Simulation summary

LAK on r²SCAN geometries predicts that an In atom (neighbours O at 2.07, 2.09, 2.13, 2.13, 2.21 and 2.53 Å; nearest metal Ga at 3.01 Å; 3.4 Å from the defect) at an O vacancy (charge +1; the missing O was bonded to 3 Ga; nearest metals Ga at 1.9 Å, Ga at 2.0 Å, Ga at 2.5 Å, In at 3.2 Å and Ga at 3.3 Å) in amorphous In-Ga oxide (In:Ga = 1:2) (remark: not checked against measurements; a learned potential made the glass; it may ionize in a larger cell; the isotropic part lacks core polarization; this form is never the stable one in HSE06) has an a_iso(¹¹⁵In) of 81.0 MHz, a smallest-magnitude eigenvalue of the In-115 hyperfine matrix of 80.0 MHz, a principal value of A(¹¹⁵In) with the second-largest magnitude of 80.0 MHz and a largest-magnitude principal value of the ¹¹⁵In hyperfine tensor of 84.0 MHz.
HSE06 on r²SCAN geometries gives an In atom (neighbours O at 2.08, 2.09, 2.12, 2.14 and 2.19 Å; nearest metal Zn at 3.08 Å; 6.31 Å from the defect) at an O vacancy (charge +1; the missing O was bonded to 1 Ga and 2 Zn; nearest metals Ga at 1.8 Å, Zn at 1.9 Å, Zn at 2.2 Å, Zn at 3.2 Å and Zn at 3.5 Å) in InGaZnO4 (amorphous, low density, 5.53 g/cm³) (remark: not checked against measurements; a learned potential made the glass; this method's Ga and In couplings were 30 to 70% too small in two measured radicals; the isotropic part lacks core polarization; this form is never the stable one in HSE06) an a_iso(¹¹⁵In) of 75.1 MHz, a smallest-magnitude eigenvalue of the In-115 hyperfine matrix of 71.3 MHz, a principal value of A(¹¹⁵In) with the second-largest magnitude of 71.7 MHz and a largest-magnitude principal value of the ¹¹⁵In hyperfine tensor of 82.2 MHz.
LAK on r²SCAN geometries gives an In atom (neighbours O at 2.10, 2.15, 2.16, 2.26 and 2.50 Å; H at 2.10 Å; nearest metal Zn at 3.22 Å; 2.1 Å from the defect) at an O vacancy holding two H (charge +1; as two H on metals; the missing O was bonded to 4 In and 1 Zn; nearest metals Zn at 1.9 Å, In at 2.4 Å, In at 2.6 Å, In at 2.8 Å and In at 2.8 Å) in amorphous InZnO_x (In/Zn = 5/1) (remark: a learned potential made the glass; the structure isn't a minimum in HSE06; the isotropic part lacks core polarization; this form is never the stable one in HSE06) an a_iso(¹¹⁵In) of -134 MHz, a smallest-magnitude eigenvalue of the In-115 hyperfine matrix of -104 MHz, a principal value of A(¹¹⁵In) with the second-largest magnitude of -146 MHz and a largest-magnitude principal value of the ¹¹⁵In hyperfine tensor of -153 MHz.
r2SCAN predicts that an In atom (neighbours O at 2.06, 2.09, 2.14, 2.21 and 2.35 Å; nearest metal Ga at 2.92 Å; 2.71 Å from the defect) at an O vacancy (charge +1; the missing O was bonded to 3 In and 1 Zn; nearest metals In at 2.1 Å, In at 2.3 Å, Zn at 2.6 Å, In at 2.7 Å and Zn at 2.9 Å) in amorphous In-Ga-Zn oxide (In:Ga:Zn = 3:1:1) (remark: not checked against measurements; a learned potential made the glass; it may ionize in a larger cell; this method's Ga and In couplings were 30 to 70% too small in two measured radicals; the isotropic part lacks core polarization; this form is never the stable one in HSE06) has an a_iso(¹¹⁵In) of 237 MHz, a smallest-magnitude eigenvalue of the In-115 hyperfine matrix of 235 MHz, a principal value of A(¹¹⁵In) with the second-largest magnitude of 236 MHz and a largest-magnitude principal value of the ¹¹⁵In hyperfine tensor of 242 MHz.
LAK on r²SCAN geometries predicts that an In atom (neighbours O at 2.11, 2.19, 2.19, 2.26, 2.29 and 2.35 Å; nearest metal Ga at 3.12 Å; 4.2 Å from the defect) at an O vacancy holding one H (charge 0; as H on metal; the missing O was bonded to 1 In and 2 Ga; nearest metals In at 1.7 Å, Ga at 1.8 Å, In at 2.7 Å, Ga at 2.8 Å and Ga at 3.3 Å) in a-In–Ga–Zn–O with cation ratio In:Ga:Zn = 1:2:1 (remark: not checked against measurements; a learned potential made the glass; it may ionize in a larger cell; the isotropic part lacks core polarization; this form is never the stable one in HSE06) has an a_iso(¹¹⁵In) of 133 MHz, a smallest-magnitude eigenvalue of the In-115 hyperfine matrix of 130 MHz, a principal value of A(¹¹⁵In) with the second-largest magnitude of 130 MHz and a largest-magnitude principal value of the ¹¹⁵In hyperfine tensor of 138 MHz.
HSE06 on r²SCAN geometries gives an In atom (neighbours O at 2.11, 2.16, 2.21, 2.24, 2.27 and 2.30 Å; nearest metal Zn at 3.17 Å; 4.74 Å from the defect) at an O vacancy holding one H (charge 0; as H on metal; the missing O was bonded to 3 In and 1 Zn; nearest metals In at 1.8 Å, Zn at 2.1 Å, In at 2.2 Å, In at 2.4 Å and Ga at 3.3 Å) in a-In–Ga–Zn–O with cation ratio In:Ga:Zn = 2:1:1 (remark: not checked against measurements; a learned potential made the glass; it may ionize in a larger cell; this method's Ga and In couplings were 30 to 70% too small in two measured radicals; the isotropic part lacks core polarization; this form is never the stable one in HSE06) an a_iso(¹¹⁵In) of 42.3 MHz, a smallest-magnitude eigenvalue of the In-115 hyperfine matrix of 41.4 MHz, a principal value of A(¹¹⁵In) with the second-largest magnitude of 42.6 MHz and a largest-magnitude principal value of the ¹¹⁵In hyperfine tensor of 42.9 MHz.
r2SCAN predicts that an In atom (neighbours O at 2.04, 2.07, 2.07 and 2.08 Å; nearest metal Ga at 3.34 Å; 4.24 Å from the defect) at an O vacancy holding one H (charge 0; as H on metal; the missing O was bonded to 3 In; nearest metals In at 2.0 Å, In at 2.3 Å, In at 2.5 Å, In at 3.0 Å and In at 3.5 Å) in a-In–Ga–Zn–O with cation ratio In:Ga:Zn = 3:2:1 (remark: not checked against measurements; a learned potential made the glass; it may ionize in a larger cell; this method's Ga and In couplings were 30 to 70% too small in two measured radicals; the isotropic part lacks core polarization; this form is never the stable one in HSE06) has an a_iso(¹¹⁵In) of 84.5 MHz, a smallest-magnitude eigenvalue of the In-115 hyperfine matrix of 84.0 MHz, a principal value of A(¹¹⁵In) with the second-largest magnitude of 84.3 MHz and a largest-magnitude principal value of the ¹¹⁵In hyperfine tensor of 85.2 MHz.
r2SCAN predicts that an In atom (neighbours O at 2.11, 2.16, 2.18 and 2.28 Å; nearest metal In at 3.16 Å; 3.2 Å from the defect) with the most spin in its sphere at an O vacancy (charge +1; the missing O was bonded to 2 In and 2 Zn; nearest metals In at 2.0 Å, Zn at 2.2 Å, Zn at 2.6 Å, In at 3.2 Å and In at 3.5 Å) in a-In–Ga–Zn–O with cation ratio In:Ga:Zn = 4:2:3 (remark: not checked against measurements; a learned potential made the glass; it may ionize in a larger cell; this method's Ga and In couplings were 30 to 70% too small in two measured radicals; the isotropic part lacks core polarization; this form is never the stable one in HSE06) has an a_iso(¹¹⁵In) of 3645 MHz, a smallest-magnitude eigenvalue of the In-115 hyperfine matrix of 3608 MHz, a principal value of A(¹¹⁵In) with the second-largest magnitude of 3617 MHz and a largest-magnitude principal value of the ¹¹⁵In hyperfine tensor of 3711 MHz.
HSE06 on r²SCAN geometries gives an In atom (neighbours O at 2.06, 2.15, 2.19, 2.23, 2.25 and 2.34 Å; nearest metal Zn at 3.01 Å; 4.73 Å from the defect) at an O vacancy (charge +1; the missing O was bonded to 2 In and 2 Zn; nearest metals In at 2.0 Å, Zn at 2.0 Å, In at 2.5 Å, Zn at 2.6 Å and Zn at 3.5 Å) in a-In–Ga–Zn–O with cation ratio In:Ga:Zn = 1:1:2 (remark: not checked against measurements; a learned potential made the glass; this method's Ga and In couplings were 30 to 70% too small in two measured radicals; the isotropic part lacks core polarization; this form is never the stable one in HSE06) an a_iso(¹¹⁵In) of 51.0 MHz, a smallest-magnitude eigenvalue of the In-115 hyperfine matrix of 50.4 MHz, a principal value of A(¹¹⁵In) with the second-largest magnitude of 50.5 MHz and a largest-magnitude principal value of the ¹¹⁵In hyperfine tensor of 52.2 MHz.
r2SCAN predicts that an In atom (neighbours O at 2.04, 2.06, 2.12, 2.19 and 2.32 Å; nearest metal In at 3.26 Å; 6.12 Å from the defect) at an O vacancy holding one H (charge 0; as H on metal; the missing O was bonded to 2 In and 2 Ga; nearest metals Ga at 2.0 Å, In at 2.3 Å, Ga at 2.4 Å, In at 2.4 Å and Ga at 3.4 Å) in amorphous InGaO_x (In/Ga = 3/1) (remark: not checked against measurements; a learned potential made the glass; it may ionize in a larger cell; this method's Ga and In couplings were 30 to 70% too small in two measured radicals; the isotropic part lacks core polarization; this form is never the stable one in HSE06) has an a_iso(¹¹⁵In) of 117 MHz, a smallest-magnitude eigenvalue of the In-115 hyperfine matrix of 114 MHz, a principal value of A(¹¹⁵In) with the second-largest magnitude of 115 MHz and a largest-magnitude principal value of the ¹¹⁵In hyperfine tensor of 123 MHz.
HSE06 on r²SCAN geometries predicts that an In atom (neighbours O at 2.05, 2.11, 2.17, 2.21 and 2.25 Å; nearest metal Zn at 3.09 Å; 4.68 Å from the defect) at an O vacancy (charge +1; the missing O was bonded to 2 In, 1 Ga and 1 Zn; nearest metals In at 1.7 Å, In at 1.9 Å, Ga at 2.2 Å, Zn at 3.0 Å and Ga at 3.4 Å) in a-In–Ga–Zn–O with cation ratio In:Ga:Zn = 3:1:2 (remark: not checked against measurements; a learned potential made the glass; it may ionize in a larger cell; this method's Ga and In couplings were 30 to 70% too small in two measured radicals; the isotropic part lacks core polarization; this form is never the stable one in HSE06) has an a_iso(¹¹⁵In) of 55.3 MHz, a smallest-magnitude eigenvalue of the In-115 hyperfine matrix of 54.2 MHz, a principal value of A(¹¹⁵In) with the second-largest magnitude of 54.5 MHz and a largest-magnitude principal value of the ¹¹⁵In hyperfine tensor of 57.0 MHz.